Computed values

Calculations on K2SrPb2Se4 (C2/m) with HSE06 yield a calculated smallest direct gap of 1.690 eV. Calculations on Be1 Cd1 S1 Se1 (Pmn2_1) (biaxially strained by +2.4% in the (001) plane, cell otherwise fixed) with HSE06 yield a calculated smallest direct gap of 2.841 eV. With AM05, we obtain for Br6 In1 Se1 Tl1 (I-4) a calculated smallest direct gap of 1.745 eV. Calculations on Al1 Cd1 Sb1 Se1 (R3m) with r²SCAN+D3(BJ) yield a calculated smallest direct gap of 0.954 eV. Calculations on CH4 (C2/c) (at 2 GPa) with HSE06+D3 yield a calculated smallest direct gap of 9.546 eV. With HSE06, we obtain for Ir1 Nb1 Pb1 (F-43m) (in the NbIrSn lattice) a calculated smallest direct gap of 1.974 eV. Calculations on As2 Br1 I1 Zn4 (I-4) (biaxially strained by +1.6% in the (100) plane, cell otherwise fixed) with evGW0@r²SCAN yield a calculated smallest direct gap of 2.414 eV. With r²SCAN, we obtain for I4 Li1 Sc1 (P2/m) a calculated smallest direct gap of 1.897 eV. Calculations on CdZnSeTe (R3m) with HSE06 yield a calculated smallest direct gap of 0.839 eV. With SOGGA11-X, we obtain for Al2 As4 B1 Ga1 (Pmm2) a calculated smallest direct gap of 3.334 eV. Calculations on ZnTlAlSe3Te (P1) (-1% biaxial strain in the (001) plane) with B3LYP yield a calculated smallest direct gap of 1.563 eV, an energy relative to the unstrained cell of 1.038 meV/atom and a mean in-plane stress, positive in tension of -0.574 GPa. Calculations on Cs1 I2 (C2/m) with AM05 yield a calculated smallest direct gap of 1.750 eV.